First-principles data

MACE-MPA-0 (machine-learned potential) predicts that intermetallic FePtNi2 (P4mm) has a compression modulus of 211 GPa.
DFT-PBE predicts that barium indium arsenide (BaInAs) (P3m1) has a compression modulus of 34 GPa.
PET-MAD-S 1.6 (machine-learned potential) predicts that gallium aluminum antimonide (Ga7AlSb8) (Pmm2) has a compression modulus of 49 GPa.
rev-vdW-DF2 gives alpha-quartz SiO2 (P3121) a compression modulus of 46 GPa. In the lab, it shows a bulk modulus of 38 GPa (trigonal, polycrystal, 293 K).